Calculated properties

* unsupported defect-free hexagonal BL SiO2 carrying a single boron atom, where it lands: HSE06-D3(BJ) on r2SCAN+rVV10 geometries total m_spin 1 Bohr magnetons, computed zone-center energy gap in a periodic sheet of 84 atoms 2.90 eV
* oxygen vacancy (V_O) close to the interface between amorphous HfO2 and amorphous InGaZnO4, 4.3 Å into the amorphous HfO2 from interface 1, at a site bonded to 3 Hf: HSE (remark: one site in one model) net magnetic moment (spin only) in charge state +2 0.00 Bohr magnetons, minimum hafnium–hafnium separation across the vacancy in the +2 charge state 3.59 Å
* silicon dangling bond with three oxygen back bonds near the interface between SiO2 and Si(001) (model 3), 3.6 Å into the amorphous SiO2 from interface 2: HSE (remark: one site in one model) net magnetic moment (spin only) in charge state +1 0.00 Bohr magnetons, nearest-neighbor distance of the Si atom, to O, charge state +1 1.549 Å, Q(Si) from IAO analysis, charge state +1 1.93 e
* oxygen vacancy (V_O) close to the interface between amorphous SiO2 and amorphous InGaZnO4, 0.3 Å into the amorphous SiO2 from interface 1, at a site bonded to 1 In + 1 Si + 1 Zn: HSE (remark: one site in one model) net magnetic moment (spin only) in charge state +1 1 Bohr magnetons, smallest Si-Zn spacing across the vacancy for defect charge +1 2.85 Å, highest Hirshfeld atomic spin density, on Si, q = +1 0.39 Bohr magnetons
* substitutional defect Fe_Mo in an unsupported 2H-MoSe2 sheet one monolayer thick: HSE (remark: the spin is unsure; such sites, shapes and spins missed their lab check) spin magnetic moment per supercell, charge state -2 4 Bohr magnetons
* As dangling bond (backed by one As, one Ga and one In) with added F near the interface of Al2O3 on As-terminated In0.5Ga0.5As(001), 1.3 Å into the In0.5Ga0.5As from interface 2, the lower As-terminated (001) face of In0.5Ga0.5As against Al2O3: HSE (remark: one site in one model; the passivant doesn't stay bonded at the defect; the defect moves or rebonds away from this site) net magnetic moment (spin only) in charge state -1 1 Bohr magnetons, nearest-neighbor distance of the F atom, to Al, charge state -1 1.705 Å, Q(F) from IAO analysis, charge state -1 -0.60 e, highest Hirshfeld atomic spin density, on As, q = -1 0.59 Bohr magnetons
* an O vacancy near the interface of amorphous Al2O3 on β-Ga2O3(-201), 1.0 Å into the amorphous Al2O3 from interface 2, at a site bonded to 3 Al: HSE (remark: one site in one model) net magnetic moment (spin only) in charge state +1 1 Bohr magnetons, minimum aluminum–aluminum separation across the vacancy in the +1 charge state 2.94 Å, highest Hirshfeld atomic spin density, on Al, q = +1 0.21 Bohr magnetons
* substitutional defect Pd_W in an unsupported 2H-WS2 sheet one monolayer thick: HSE (remark: such sites, shapes and spins missed their lab check) spin magnetic moment per supercell, charge state +1 1 Bohr magnetons, d_min(Pd–S) in charge state +1 2.32 Å, Bader charge of the Pd atom in charge state +1 0.29 e, d_min(Pd–S) in charge state 0 2.33 Å, Bader charge of the Pd atom in charge state 0 0.32 e, spin magnetic moment per supercell, charge state -1 1 Bohr magnetons
* unsaturated bond on a Ge atom bonded to three other Ge atoms, close to the interface of GeO2 on Ge(001), 0.8 Å into the Ge from interface 1: HSE (remark: one site in one model) net magnetic moment (spin only) in charge state +1 0.00 Bohr magnetons, nearest-neighbour distance of the Ge atom (Ge–Ge), q = +1 2.387 Å, Q(Ge) from IAO analysis, charge state +1 0.23 e
* Si DB with three Si nearest neighbours near the interface of Si(001)/SiO2/Hf0.5Zr0.5O2, 0.6 Å into the Si from interface 1, the upper (001) face of Si against SiO2: HSE (remark: one site in one model) net magnetic moment (spin only) in charge state -1 0.00 Bohr magnetons, nearest-neighbour distance of the Si atom (Si–Si), q = -1 2.392 Å, Q(Si) from IAO analysis, charge state -1 -0.32 e
* substitutional defect Pt_Te in an unsupported 2H-MoTe2 sheet one monolayer thick: HSE (remark: such sites, shapes and spins missed their lab check) spin magnetic moment per supercell, charge state +1 1 Bohr magnetons, d_min(Pt–Mo) in charge state +1 2.58 Å, Bader charge of the Pt atom in charge state +1 -0.61 e, spin magnetic moment per supercell, charge state 0 0.0 Bohr magnetons, d_min(Pt–Mo) in charge state 0 2.63 Å, Bader charge of the Pt atom in charge state 0 -0.62 e
* O-deficient site (V_O) with 2 H added, close to the a-HfO2/a-SiO2 interface, 0.3 Å into the amorphous HfO2 from interface 1: HSE (remark: one site in one model) net magnetic moment (spin only) in charge state 0 0.00 Bohr magnetons
* extra O atom at an interstitial site near the amorphous HfO2/amorphous In3GaZn2O8 interface, 5.8 Å into the amorphous In3GaZn2O8 from interface 2, bonded to 1 O at charge +2, bonded to 1 Ga + 2 In + 1 Zn at charge -2: HSE (remark: one site in one model; the defect moves or rebonds away from this site) net magnetic moment (spin only) in charge state -1 1 Bohr magnetons, nearest-neighbor distance of the O atom, to Ga, charge state -1 1.963 Å, Q(O) from IAO analysis, charge state -1 -0.90 e, highest Hirshfeld atomic spin density, on O, q = -1 0.48 Bohr magnetons
* a Ga dangling bond (backed by three N) with added Cl near the interface of Al2O3 on Al0.25Ga0.75N(0001), 0.8 Å into the Al0.25Ga0.75N from interface 1, the Ga face, (0001), of Al0.25Ga0.75N against Al2O3: HSE (remark: one site in one model) net magnetic moment (spin only) in charge state 0 0.00 Bohr magnetons, nearest-neighbor distance of the Cl atom, to Ga, charge state 0 2.175 Å, Q(Cl) from IAO analysis, charge state 0 -0.19 e
* near-interface Ga vacancy with 3 added H in an amorphous Al2O3/amorphous InGa3Zn2O8 stack, 2.2 Å into the amorphous InGa3Zn2O8 from interface 1: HSE (remark: one site in one model) net magnetic moment (spin only) in charge state 0 0.00 Bohr magnetons
* N on C's site with added H near the interface of SiO2 on 4H-SiC(11-20), 2.4 Å into the 4H-SiC from interface 1: HSE (remark: one site in one model; the passivant doesn't stay bonded at the defect; its depth differs with its charge) net magnetic moment (spin only) in charge state +2 0.00 Bohr magnetons